Calculated properties

compound & symmetry & system & theory & remark & result \\
\hline
La2AgCu & Pmc21 & (110) surface, 7.3 Å film & PBEsol & - & WF 3.79 eV \\
Sn$_2$AgPd & - & thin (11-20)-oriented layer, film thickness ~10 Å & PBEsol & - & a 5.589 Å; b lattice parameter 7.215 Å; average nearest-neighbor distance ⟨d$_{NN}$⟩ 2.703 Å; z$_{max}$ − z$_{min}$ of the atomic positions 8.322 Å \\
CuIrZr & Cmcm & (100) surface, film thickness 4.2 Å & HSE06 & - & WF 4.63 eV \\
Zr$_3$Se & - & thin (110)-oriented layer, roughly 8 Å in thickness, outermost Zr sites occupied by Hf & PBEsol & - & average nearest-neighbor distance ⟨d$_{NN}$⟩ 2.762 Å; z$_{max}$ − z$_{min}$ of the atomic positions 5.507 Å; distance from a substituted site to the nearest host atom in the film 2.690 Å \\
YHfCu4 & P4/mmm & Ag substituting for Cu (10-fold site), 12.5% Ag & WC & - & density of states within about 0.4 eV of the Fermi energy 0.412 states/eV per atom \\
AlGa3Te10 & P1 & - & r²SCAN+D3(BJ) & - & m$_e$* 0.44 m0 \\
FeCa$_3$N$_3$ & Cmcm & (001) surface, film thickness 5.0 Å & HSE06 & - & largest atomic spin magnetic moment 2.439 Bohr magnetons \\
Hg$_2$Cd$_2$Te$_3$S & P1 & - & PBEsol & - & enthalpy of mixing ΔH$_{mix}$ from the I-42d end members CdHgS$_2$ and CdHgTe$_2$ 14.35 meV/atom \\
ZnCdMg$_2$Se$_4$ & Cm & - & HSE06 & - & calculated largest gap near E$_F$ 2.586 eV; calculated energy gap between occupied and unoccupied states 2.586 eV \\
PdNb2Te6 & C2/m & sheet, 2 layers & optB88-vdW & - & density of states within about 0.2 eV of the Fermi energy 0.300 states/eV per atom \\
Zr4Ru7Ge6 & Im-3m & neutral Zr vacancy, 34-atom cell & r2SCAN & - & mean outward relaxation of the nearest neighbours around the defect -0.060 Å; largest host-atom relaxation distance 0.114 Å \\
Sr2Rh4BiSb3 & C222 & neutral Sb vacancy (5-fold site), 30-atom cell, from the pure elements & HSE06 & doubtful: it includes the strain energy of another functional's geometry & E$_f$ 3.08 eV \\
IrZrScMg & F-43m & Pb$_{\mathrm{Mg}}$ defect, substituted fraction x = 1/8 & r2SCAN & - & a 6.728 Å; mean distance between the dopant and its 8 nearest neighbours 2.954 Å; volumetric strain based on volume per atom 1.303 % \\
Zn$_2$AgBa & R-3m & - & LDA & - & density of states within about 0.4 eV of the Fermi energy 0.675 states/eV per atom \\
Al$_4$SrBa & F-43m & neutral V$_{\mathrm{Al}}$ defect, vs. pure elements, 24 atoms/cell & HSE06 & doubtful: it includes the strain energy of another functional's geometry & E$_f$ 1.11 eV \\
MgBaAsF & P4/nmm & (100) surface, film thickness 10.9 Å & PBEsol & - & surface energy γ 0.80 J/m² \\
MoVTaC$_2$ & R3m & (11-20) surface, film thickness 7.6 Å & HSE06 & - & WF 3.82 eV \\
SnMg$_2$GeN$_4$ & Pmn2$_1$ & In$_{\mathrm{Mg}}$ defect, substituted fraction x = 1/8 & HSE06 & - & calculated largest gap near E$_F$ 2.232 eV; calculated energy gap between occupied and unoccupied states 0.000 eV \\
Mo$_4$Sc$_3$ & I4/mmm & - & PET-OMAD-S (machine-learned potential) & - & formation energy -0.02 eV atom⁻¹ \\
Sc4Pd3In & R-3m & neutral Pd-on-In antisite, 32-atom cell & optPBE-vdW & - & density of states within about 0.4 eV of the Fermi energy 0.766 states/eV per atom \\
Ni$_9$PtCo$_2$Fe$_4$ & Pmmm & - & HSE06 & - & formation energy -0.30 eV atom⁻¹ \\
Au$_8$V & I4/mmm & (110) surface, film thickness 6.2 Å & PBEsol & not the ground state & surface energy γ 1.07 J/m² \\
α-Zn$_3$P$_2$ & P4$_2$/nmc & Au$_{\mathrm{Zn}}$ defect (site 2 of 3), substituted fraction x = 1/24 & r2SCAN & doubtful: the result may have an error that comes from the set-up or the analysis & mean distance between the dopant and its 4 nearest neighbours 2.493 Å \\
In8P3As5 & P3m1 & neutral As vacancy (site 2 of 5), 48-atom cell & PBEsol & doubtful & total spin magnetic moment of the cell 0.333 Bohr magnetons; largest atomic spin magnetic moment 0.029 Bohr magnetons \\